First-principles data

crystal & symmetry & theory & average volume per atom [Å³/atom] \\
\hline
AgCu2MnSe4 & #121 & DFT-r2SCAN & 22 \\
Ca2Co7 & R-3m & DFT-r2SCAN & 15 \\
Nb9Pt4Ga & #140 & DFT-r2SCAN & 17 \\
CrP4O12 & #15 & r2SCAN+U & 13 \\
Hf3Zn & Pm-3m & DFT-r2SCAN & 20 \\
Ta3Ru5 & #65 & DFT-r2SCAN & 15 \\
ordered BaHf0.5Zr0.5N2 & #99 & DFT-r2SCAN & 18 \\
K3Ag2FeCl9 & #12 & r2SCAN+U+rVV10 & 25 \\
Sc3AuC & #74 & DFT-r2SCAN & 18 \\
Cs2CoBr2F2 & #12 & r2SCAN+U+rVV10 & 27 \\
CrMn2Fe & #225 & DFT-r2SCAN & 13 \\
AgRhF6 & #14 & DFT-r2SCAN & 14 \\
Co2ZnC & #166 & DFT-r2SCAN & 10 \\
Ca5CdPb3 & #193 & DFT-r2SCAN & 30 \\
huntite-type terbium gallium borate & - & DFT-r2SCAN & 10 \\
Y2Pt3AuAl4 & #115 & DFT-r2SCAN & 19 \\